Calculated properties

K4TeO4 in P-1 was studied in a photodiode's simulation (drift-diffusion, with HSE06's gap and AMSET on r2SCAN's bands), where its bandwidth (BW) as a photodiode equals 0.192 GHz, its product of 3 dB bandwidth and QE equals 0.19 GHz, its saturation photocurrent density equals 13.3 A/cm² and its QE at 213 nm equals 100 %.
BaCu2O2 in I41/amd was studied in a photodiode's simulation (drift-diffusion, with HSE06's gap and AMSET on r2SCAN's bands), where its bandwidth (BW) as a photodiode equals 2.22 GHz, its product of 3 dB bandwidth and QE equals 2.22 GHz, its saturation photocurrent density equals 193.8 A/cm² and its QE at 248 nm equals 100 %.
Within a photodiode's simulation (drift-diffusion, with HSE06's gap and AMSET on r2SCAN's bands), Sr2ZnS3 in Pnma (remark: for evenly absorbed light, since the calculation absorbs none) is found to have a bandwidth (BW) as a photodiode of 6.80 GHz and a saturation photocurrent density of 3038.1 A/cm².
Within a photodiode's simulation (drift-diffusion, with HSE06's gap and AMSET on r2SCAN's bands), NbTe4Br in P-1 (wavelength: 355, thickness: 2000, diameter: 50, bias: 3, gap: HSE06, bands: semilocal) is found to have a bandwidth (BW) as a photodiode of 0.76 GHz, a QE at 355 nm of 100 %, a product of 3 dB bandwidth and QE of 0.76 GHz and a saturation photocurrent density of 66.3 A/cm².
Cu2ZrSe3 in C2/m was studied in a photodiode's simulation (drift-diffusion, with HSE06's gap and carriers and r2SCAN+rVV10's spectrum), where its bandwidth (BW) as a photodiode equals 15.12 GHz, its product of 3 dB bandwidth and QE equals 1.29 GHz and its saturation photocurrent density equals 6355.9 A/cm².
RuPSe in P21/c (wavelength: 850, thickness: 800, diameter: 10, bias: 2.8, gap: HSE06, bands: hse06, shift: -0.29) was studied in a photodiode's simulation (drift-diffusion from r2SCAN and HSE06, with an input set by hand) (remark: with an input set by hand), where its bandwidth (BW) as a photodiode equals 24.73 GHz, its QE at 850 nm equals 100 %, its product of 3 dB bandwidth and QE equals 24.73 GHz and its saturation photocurrent density equals 6599.5 A/cm².
Within a photodiode's simulation (drift-diffusion, with HSE06's gap and AMSET on r2SCAN's bands), Sn4SiS6 in Cc is found to have a bandwidth (BW) as a photodiode of 7.14 GHz, a product of 3 dB bandwidth and QE of 7.14 GHz and a saturation photocurrent density of 1502.8 A/cm².
Within a photodiode's simulation (drift-diffusion, with HSE06's gap and AMSET on r2SCAN's bands), Tl2GeS3 in P-1 is found to have a bandwidth (BW) as a photodiode of 1.31 GHz, a product of 3 dB bandwidth and QE of 1.31 GHz, a saturation photocurrent density of 152.3 A/cm² and a QE at 355 nm of 100 %.